Calculated properties

silicon dangling bond back-bonded to three carbon atoms near the interface of SiO2 with the (1-100) face of 4H-SiC, 0.2 Å into the 4H-SiC from interface 1, total charge 0, reaction: Si• + HF → Si-F + H
functional: r2SCAN+rVV10
remark: one path at one site in one model; the released atom ends up bonded, not free; a higher saddle may be missing; not checked against measurements
relative energy of the transition state (zero: separated neutral dangling bond and HF gas molecule): 0.28 eV

N3≡Si• dangling bond near the Si3N4/GaN polar-face interfaces, 1.0 Å into the amorphous Si3N4 from interface 2, the N face, (000-1), of GaN against Si3N4, total charge 0, reaction: Si• + HF → Si-F + H
functional: LC-ωPBE
remark: one path at one site in one model; the released atom ends up bonded, not free; the top is that of the reactants' approach, before the bond breaks; not checked against measurements
relative energy of the transition state (zero: separated neutral dangling bond and HF gas molecule): 0.11 eV